Computed values

Calculations on monoclinic Cu2ZnSiS4 [Pc, No. 7] with DFT (r2SCAN) (remark: signs depend on the cell's orientation) yield a piezoelectric coefficient d31 of 0.0 pC/N, a piezoelectric coefficient d32 of -0.3 pC/N, a piezoelectric coefficient d33 of 0.3 pC/N and a piezoelectric coefficient d35 of 1.3 pC/N. With DFT (r2SCAN), we obtain for rhombohedral Sr3Sc4O9 [R3, No. 146] (remark: signs depend on the cell's orientation) a piezoelectric coefficient d11 of -0.6 pC/N, a piezoelectric coefficient d14 of 5.2 pC/N, a piezoelectric coefficient d15 of -3.4 pC/N, a piezoelectric coefficient d22 of 0.2 pC/N, a piezoelectric coefficient d31 of 2.2 pC/N and a piezoelectric coefficient d33 of -13.2 pC/N. With DFT (r2SCAN), we obtain for orthorhombic Ba5(BO3)3(CN) [C222_1, No. 20] (remark: signs depend on the cell's orientation) a piezoelectric coefficient d14 of 3.6 pC/N, a piezoelectric coefficient d25 of 13.6 pC/N and a piezoelectric coefficient d36 of -5.5 pC/N. With DFT (r2SCAN), we obtain for CaBiO3 [R3] (remark: signs depend on the cell's orientation) a piezoelectric coefficient d11 of -7.8 pC/N, a piezoelectric coefficient d14 of -4.3 pC/N, a piezoelectric coefficient d15 of 7.9 pC/N, a piezoelectric coefficient d22 of -3.6 pC/N, a piezoelectric coefficient d31 of 2.9 pC/N and a piezoelectric coefficient d33 of 3.6 pC/N. Calculations on orthorhombic Ba3ThSe7 [Imm2, No. 44] with r²SCAN+rVV10 and r²SCAN (remark: signs depend on the cell's orientation) yield a piezoelectric coefficient d15 of 17.9 pC/N, a piezoelectric coefficient d24 of 8.6 pC/N, a piezoelectric coefficient d31 of 4.5 pC/N, a piezoelectric coefficient d32 of 0.8 pC/N and a piezoelectric coefficient d33 of -4.5 pC/N. With DFT (r2SCAN), we obtain for monoclinic Pb2TiO(SeO3)2ClF [P2_1, No. 4] (remark: signs depend on the cell's orientation) a piezoelectric coefficient d14 of -9.5 pC/N, a piezoelectric coefficient d16 of -1.1 pC/N, a piezoelectric coefficient d21 of 9.8 pC/N, a piezoelectric coefficient d22 of -17.7 pC/N, a piezoelectric coefficient d23 of -8.1 pC/N and a piezoelectric coefficient d25 of -9.6 pC/N. With r²SCAN+rVV10 and r²SCAN, we obtain for hexagonal CdS [P6_3mc, No. 186] (remark: signs depend on the cell's orientation) a piezoelectric coefficient d15 of -15.1 pC/N, a piezoelectric coefficient d31 of -4.8 pC/N and a piezoelectric coefficient d33 of 9.6 pC/N. Calculations on CuAl3Se5 [P1] with DFT (r2SCAN) (remark: signs depend on the cell's orientation) yield a piezoelectric coefficient d31 of 0.0 pC/N, a piezoelectric coefficient d32 of -0.4 pC/N, a piezoelectric coefficient d33 of -0.4 pC/N, a piezoelectric coefficient d34 of -0.4 pC/N, a piezoelectric coefficient d35 of 1.9 pC/N and a piezoelectric coefficient d36 of -1.2 pC/N. With r²SCAN+rVV10 and r²SCAN, we obtain for monoclinic Ag2In2SiSe6 [Cc, No. 9] (remark: signs depend on the cell's orientation) a piezoelectric coefficient d31 of -0.8 pC/N, a piezoelectric coefficient d32 of 5.7 pC/N, a piezoelectric coefficient d33 of -7.3 pC/N and a piezoelectric coefficient d35 of -7.3 pC/N. Calculations on ZrSe2 [P63mc] with r²SCAN+rVV10 and r²SCAN (remark: signs depend on the cell's orientation) yield a piezoelectric coefficient d15 of -10.1 pC/N, a piezoelectric coefficient d31 of 0.2 pC/N and a piezoelectric coefficient d33 of 1.7 pC/N. With r²SCAN+U and HSE06, we obtain for CaFe2O(BO3)2 [R32] (remark: signs depend on the cell's orientation) a piezoelectric coefficient d11 of -4.5 pC/N and a piezoelectric coefficient d14 of 12.0 pC/N. With DFT (r2SCAN), we obtain for tetragonal CuGaCl4 [P-42c, No. 112] (remark: signs depend on the cell's orientation) a piezoelectric coefficient d14 of 6.7 pC/N and a piezoelectric coefficient d36 of 14.7 pC/N. With r²SCAN and PBEsol+U, we obtain for stannite-type Cu2FeGeSe4 (remark: signs depend on the cell's orientation) a piezoelectric coefficient d14 of -3.5 pC/N and a piezoelectric coefficient d36 of -0.2 pC/N. With DFT (r2SCAN), we obtain for chalcopyrite BeSiAs2 (remark: signs depend on the cell's orientation) a piezoelectric coefficient d14 of -2.3 pC/N and a piezoelectric coefficient d36 of -2.1 pC/N. With DFT (r2SCAN), we obtain for tetragonal ScGeNbO6 [P4_2nm, No. 102] (remark: signs depend on the cell's orientation) a piezoelectric coefficient d15 of 10.3 pC/N, a piezoelectric coefficient d31 of 2.0 pC/N and a piezoelectric coefficient d33 of -0.4 pC/N. With r²SCAN+U and HSE06, we obtain for alpha-quartz-type FePO4 [P3121] (remark: signs depend on the cell's orientation) a piezoelectric coefficient d11 of 4.8 pC/N and a piezoelectric coefficient d14 of -1.4 pC/N. With DFT (r2SCAN), we obtain for Cu2Ga2SeS3 [C2] (remark: signs depend on the cell's orientation) a piezoelectric coefficient d14 of 0.3 pC/N, a piezoelectric coefficient d16 of -0.6 pC/N, a piezoelectric coefficient d21 of -0.4 pC/N, a piezoelectric coefficient d22 of 0.0 pC/N, a piezoelectric coefficient d23 of 0.9 pC/N and a piezoelectric coefficient d25 of 0.1 pC/N. With r²SCAN and HSE06, we obtain for orthorhombic EuMgH4 [Cmc2_1, No. 36] (remark: signs depend on the cell's orientation) a piezoelectric coefficient d15 of -2.9 pC/N, a piezoelectric coefficient d24 of 5.4 pC/N, a piezoelectric coefficient d31 of 12.1 pC/N, a piezoelectric coefficient d32 of 1.9 pC/N and a piezoelectric coefficient d33 of -20.1 pC/N. With r²SCAN+U and HSE06, we obtain for tetragonal perovskite BiCoO3 (remark: signs depend on the cell's orientation) a piezoelectric coefficient d15 of 194 pC/N, a piezoelectric coefficient d31 of 2.7 pC/N and a piezoelectric coefficient d33 of 13.8 pC/N. With DFT (r2SCAN), we obtain for triclinic GaPO3Se [P1, No. 1] (remark: signs depend on the cell's orientation) a piezoelectric coefficient d21 of 3.2 pC/N, a piezoelectric coefficient d22 of 0.4 pC/N, a piezoelectric coefficient d23 of -2.0 pC/N, a piezoelectric coefficient d24 of 2.3 pC/N, a piezoelectric coefficient d25 of 6.1 pC/N and a piezoelectric coefficient d26 of -11.3 pC/N. Calculations on trigonal BaAlRuO6 [P312, No. 149] with r²SCAN and HSE06 (remark: signs depend on the cell's orientation) yield a piezoelectric coefficient d14 of -2.0 pC/N and a piezoelectric coefficient d22 of 1.9 pC/N. Calculations on Gd3Lu5O12 [P1] with r²SCAN and HSE06 (remark: signs depend on the cell's orientation) yield a piezoelectric coefficient d11 of 0.1 pC/N, a piezoelectric coefficient d12 of 0.0 pC/N, a piezoelectric coefficient d13 of 0.1 pC/N, a piezoelectric coefficient d14 of 0.0 pC/N, a piezoelectric coefficient d15 of 0.0 pC/N and a piezoelectric coefficient d16 of 0.1 pC/N. Calculations on tetragonal Sr4GeTe5 [I4, No. 79] with r²SCAN+rVV10 and r²SCAN (remark: signs depend on the cell's orientation) yield a piezoelectric coefficient d14 of 15.6 pC/N, a piezoelectric coefficient d15 of -52.8 pC/N, a piezoelectric coefficient d31 of -1.1 pC/N and a piezoelectric coefficient d33 of -0.7 pC/N. With DFT (r2SCAN), we obtain for ferroelectric RDP (RbH2PO4) (remark: signs depend on the cell's orientation) a piezoelectric coefficient d15 of 0.4 pC/N, a piezoelectric coefficient d24 of 0.6 pC/N, a piezoelectric coefficient d31 of 2.5 pC/N, a piezoelectric coefficient d32 of 1.1 pC/N and a piezoelectric coefficient d33 of -2.0 pC/N. With DFT (r2SCAN), we obtain for tetragonal Mg2InTaN4 [I-42m, No. 121] (remark: signs depend on the cell's orientation) a piezoelectric coefficient d14 of -3.9 pC/N and a piezoelectric coefficient d36 of -4.8 pC/N. With DFT (r2SCAN), we obtain for monoclinic ZnBeSe2 [Cm, No. 8] (remark: signs depend on the cell's orientation) a piezoelectric coefficient d31 of -0.4 pC/N, a piezoelectric coefficient d32 of 0.7 pC/N, a piezoelectric coefficient d33 of -0.3 pC/N and a piezoelectric coefficient d35 of 0.8 pC/N. Calculations on orthorhombic Sr3O2(PO4) [Cmc2_1, No. 36] with r²SCAN and HSE06 (remark: signs depend on the cell's orientation) yield a piezoelectric coefficient d15 of 2.2 pC/N, a piezoelectric coefficient d24 of -5.8 pC/N, a piezoelectric coefficient d31 of 0.8 pC/N, a piezoelectric coefficient d32 of -4.0 pC/N and a piezoelectric coefficient d33 of -3.3 pC/N. With DFT (r2SCAN), we obtain for orthorhombic Pb3ZrTi2O9 [Pmm2, No. 25] (remark: signs depend on the cell's orientation) a piezoelectric coefficient d15 of -207 pC/N, a piezoelectric coefficient d24 of -109 pC/N, a piezoelectric coefficient d31 of 17.4 pC/N, a piezoelectric coefficient d32 of 14.4 pC/N and a piezoelectric coefficient d33 of -78.4 pC/N. With DFT (r2SCAN), we obtain for monoclinic Ag2Al2TeS3 [C2, No. 5] (remark: signs depend on the cell's orientation) a piezoelectric coefficient d14 of 1.2 pC/N, a piezoelectric coefficient d16 of 7.8 pC/N, a piezoelectric coefficient d21 of 7.7 pC/N, a piezoelectric coefficient d22 of -0.1 pC/N, a piezoelectric coefficient d23 of -5.6 pC/N and a piezoelectric coefficient d25 of -2.3 pC/N. With DFT (r2SCAN), we obtain for hexagonal RbMg(CO3)F [P-62m, No. 189] (remark: signs depend on the cell's orientation) a piezoelectric coefficient d11 of 1.2 pC/N. Calculations on monoclinic BaLuFe4O7 [P2_1, No. 4] with r²SCAN+U and HSE06 (remark: signs depend on the cell's orientation) yield a piezoelectric coefficient d14 of 4.6 pC/N, a piezoelectric coefficient d16 of -12.8 pC/N, a piezoelectric coefficient d21 of -5.2 pC/N, a piezoelectric coefficient d22 of 0.0 pC/N, a piezoelectric coefficient d23 of 5.1 pC/N and a piezoelectric coefficient d25 of 12.8 pC/N. With r²SCAN+U+rVV10 and HSE06, we obtain for MoOF3 [Cm] (remark: signs depend on the cell's orientation) a piezoelectric coefficient d11 of 8.4 pC/N, a piezoelectric coefficient d12 of -8.1 pC/N, a piezoelectric coefficient d13 of 9.9 pC/N, a piezoelectric coefficient d15 of -17.8 pC/N, a piezoelectric coefficient d24 of 0.2 pC/N and a piezoelectric coefficient d26 of -3.6 pC/N.